Computed values

rev-vdW-DF2 run on WNbTe4 (P-6m2, no. 187), neutral niobium self-interstitial, 24-atom cell, from the pure elements finished: formation energy = 1.19 eV
r2SCAN run on Mo2Hf2C3 (R3m, no. 160), neutral vacancy on the hafnium sublattice (3-fold site), 28-atom cell, from the pure elements finished: formation energy = 4.01 eV
MACE-MPA-0+D3(BJ) (machine-learned potential) run on Al2Ga2BP5 (Cm, no. 8), neutral vacancy on the phosphorus sublattice (next to 3 B and 1 Ga), 30-atom cell, from the pure elements finished: formation energy = 1.36 eV
PBE run on NbHfCN (P4/mmm, no. 123), neutral niobium on the hafnium site, 32-atom cell, from the pure elements finished: formation energy = 1.22 eV
r2SCAN run on RhGe (Pnma), neutral Ge vacancy, 32-atom cell, Ge-rich finished: formation energy = 3.00 eV
PBE run on TiSi3C4 (R3m, no. 160), neutral interstitial copper, 32-atom cell, from the pure elements (remark: doubtful: it includes the strain energy of another functional's geometry) finished: formation energy = 3.19 eV
MACE-MPA-0 (machine-learned potential) run on Co3PdSi8 (Cmmm, no. 65), neutral interstitial nitrogen, 24-atom cell, from the pure elements finished: formation energy = 0.37 eV
RPBE run on InGaAsBi (Pmm2), neutral In-on-Bi antisite, under +2.4% of biaxial strain in the (100) plane ({100} on the underlying tetragonal axes), 32-atom cell, from the pure elements (remark: doubtful: it includes the strain energy of another functional's geometry) finished: formation energy = 0.14 eV
LDA run on MoO3 (Pm-3m, no. 221), neutral interstitial copper, 32-atom cell, O-rich finished: formation energy = 0.04 eV
PET-OMat-S (machine-learned potential) run on Al2GaInO6 (R3, no. 146), neutral gallium on the indium site, 40-atom cell, from the pure elements finished: formation energy = -0.73 eV
PET-OMat-S (machine-learned potential) run on NiCoSi4 (P4/mmm, no. 123), neutral vacancy on the nickel sublattice, 24-atom cell, from the pure elements finished: formation energy = 2.71 eV
LDA run on ZrSiS (Cmme, no. 67), neutral silicon on the sulfur site, under +1.6% of biaxial strain in the (110) plane, 24-atom cell, from the pure elements (remark: doubtful: it includes the strain energy of another functional's geometry) finished: formation energy = 3.18 eV
AM05 run on TiVGe4 (F222), neutral Ti vacancy, 36-atom cell, from the pure elements (remark: doubtful: it includes the strain energy of another functional's geometry) finished: formation energy = 2.79 eV
r2SCAN run on cubic Laves phase Al2Sr, neutral vacancy on the aluminum sublattice, 48-atom cell, Sr-rich (remark: doubtful) finished: formation energy = 0.73 eV
PET-OMat-S (machine-learned potential) run on SnSi3Ge4 (I-42m, no. 121), neutral tin self-interstitial, 32-atom cell, from the pure elements finished: formation energy = 3.37 eV
LDA run on Al3Ga2In3N8 (P3m1, no. 156), neutral vacancy on the nitrogen sublattice (site 6 of 8), 48-atom cell, from the pure elements (remark: doubtful: it includes the strain energy of another functional's geometry) finished: formation energy = 3.47 eV
LAK run on Ir2RuSi6 (P-3m1, no. 164), neutral vacancy on the iridium sublattice, 36-atom cell, from the pure elements (remark: doubtful: it includes the strain energy of another functional's geometry) finished: formation energy = 2.28 eV
MACE-MPA-0 (machine-learned potential) run on Ge5Sn (P2/m, no. 10), neutral vacancy on the tin sublattice, 24-atom cell, Ge-rich finished: formation energy = 1.80 eV
PBEsol run on Ta5ZrC6 (P-3m1, no. 164), neutral vacancy on the zirconium sublattice, 48-atom cell, from the pure elements finished: formation energy = 6.32 eV
r2SCAN run on ZrTi3Si8 (Amm2), neutral Si vacancy (next to 6 Si, 4 Ti and 2 Zr), 36-atom cell, from the pure elements finished: formation energy = 0.91 eV
PBE run on MgZn2-type Re2Zr, neutral vacancy on the zirconium sublattice, 36-atom cell, Zr-rich finished: formation energy = 4.29 eV
PBE+D3 run on InBAs2 (P3m1, no. 156), neutral interstitial oxygen, 36-atom cell, from the pure elements (remark: doubtful: it includes the strain energy of another functional's geometry) finished: formation energy = -1.28 eV
LDA run on 2H-GaP, neutral vacancy on the phosphorus sublattice, under -1.5% of biaxial strain in the (0001) plane, 36-atom cell, P-rich (remark: doubtful: it includes the strain energy of another functional's geometry) finished: formation energy = 3.50 eV
PBEsol run on 4H-ZnS, neutral zinc self-interstitial, 32-atom cell, Zn-rich finished: formation energy = 3.10 eV
PBEsol run on ZnCdSiO4 (I212121, no. 24), neutral vacancy on the oxygen sublattice (site 1 of 2), 28-atom cell, from the pure elements finished: formation energy = 4.44 eV
PBE run on In2PAs (Pm, no. 6), neutral indium on the phosphorus site (site 3 of 3), 24-atom cell, from the pure elements (remark: doubtful: it includes the strain energy of another functional's geometry) finished: formation energy = 2.46 eV
MS2 run on Ge3Si7 (Cm), neutral Ge-on-Si antisite (site 7 of 7), 30-atom cell, Si-rich (remark: doubtful: it includes the strain energy of another functional's geometry) finished: formation energy = -0.09 eV
BLYP run on Co4GeSi3 (R3), neutral Co vacancy (next to 6 Co, 1 Ge and 6 Si), 32-atom cell, from the pure elements (remark: doubtful: it includes the strain energy of another functional's geometry) finished: formation energy = 0.52 eV
SCAN run on HgMgSeTe (P3m1, no. 156), neutral vacancy on the selenium sublattice, 36-atom cell, from the pure elements (remark: doubtful: it includes the strain energy of another functional's geometry) finished: formation energy = 2.31 eV
rev-vdW-DF2 run on AlGaSb2 (R3m, no. 160), neutral vacancy on the antimony sublattice (next to 1 Al and 3 Ga), 28-atom cell, from the pure elements (remark: doubtful: it includes the strain energy of another functional's geometry) finished: formation energy = 2.66 eV
LDA run on TaSiC2 (P63mc), neutral Si vacancy, 32-atom cell, from the pure elements (remark: doubtful: it includes the strain energy of another functional's geometry) finished: formation energy = 4.72 eV
PBEsol run on TiSiC2 (P3m1, no. 156), neutral vacancy on the silicon sublattice (site 2 of 2), under -1.5% of biaxial strain in the (0001) plane (on the ordered crystal's own axes), 32-atom cell, from the pure elements (remark: doubtful: the cell, or its vacuum, may be too small for this result) finished: formation energy = 6.20 eV